Mg$_2$CdTe$_3$ (Cc), (0 1 0)-oriented surface, 20.5 Å film by DFT (PBEsol) => surface energy 0.32 J/m2
Y$_3$ZnGa$_3$Ge$_2$ (P$\bar{6}$2m) by HISS => density of states within about 0.2 eV of the Fermi level 0.236 states/eV per atom
CaIn2Ga2 (I4/mmm) by r2SCAN meta-GGA => density of states within about 0.4 eV of the Fermi level 0.265 states/eV per atom
Ba$_2$Sc$_2$Au$_2$Te$_5$Se (Pm) by PET-MAD-S 1.6 (machine-learned potential) => shear modulus (Hill average) 19.75 GPa, Young's modulus (Hill average) 50.55 GPa, highest zone-centre vibration of the computed cell 234.7 cm⁻¹, energy of mixing from BaScAuTe3 and BaScAuSe3 in the P21/m structure 6.097 meV/atom, Poisson's ratio (Hill average) 0.279, longitudinal speed of sound in a polycrystal 3.105 km/s
orthorhombic AgAlO$_2$, (1 0 0)-oriented surface, 13.4 Å film by v2-sregTM => electron affinity 4.66 eV
Cu2NiAsS4 (I-42m), Zn substituting for Cu, 1 in 8 by r2SCAN meta-GGA => substitution energy -0.66 eV
Tl$_3$ClBr$_2$ (P$\bar{3}$m1) by HSE06 hybrid DFT => volume 37.2 Å³/atom
Sn$_2$TiO$_4$ (P4$_2$/mbc), lithium replacing tin, 1 in 8 by HSE06 hybrid DFT (remark: doubtful: it includes the strain energy of another functional's geometry) => substitution energy -0.85 eV
GaAlNAs (Pmn2$_1$), (1 0 0)-oriented surface, 8.7 Å film by HSE06 hybrid DFT (remark: doubtful: it includes the strain energy of another functional's geometry) => surface energy 0.58 J/m2
RbAgO2 (Cmcm), (100) surface, 7.0 Å film by DFT-LDA => ionization potential 4.21 eV
Hf$_6$In$_2$S (Fm$\bar{3}$m) by DFT (PBEsol) => bulk modulus 118 GPa
Pt$_2$PdCu$_3$ (P4/mmm) by r2SCAN meta-GGA => lattice constant a 2.761 Å, lattice constant c 10.59 Å, density 14.14 g/cm³, mean distance to the nearest neighbour 2.629 Å, mean distance from Pt to its 12 nearest neighbours 2.676 Å
BaGaSnSb3 (P21/m), neutral Sb vacancy (next to 3 Sn), 24-atom cell by DFT-LDA => density of states within about 0.4 eV of the Fermi level 0.304 states/eV per atom
ceria (CeO2) (Fm-3m), Hf substituting for Ce, 1 in 8 by DFT (PBEsol) (remark: doubtful) => substitution energy 0.51 eV
Fe$_9$Co$_2$Pt (P4/mmm), nickel replacing cobalt, 1 in 4 by MS-B86bl => density of states within about 0.4 eV of the Fermi level 0.592 states/eV per atom, spin polarisation near the Fermi level -33.16 %, net spin moment of the cell 55.46 μB, largest spin moment on one atom 2.830 μB
K$_4$GaBr$_5$ (I4), neutral bromine monovacancy (5-fold site), 30-atom cell, from the pure elements by SCAN+rVV10 (remark: doubtful: it includes the strain energy of another functional's geometry) => formation energy 3.96 eV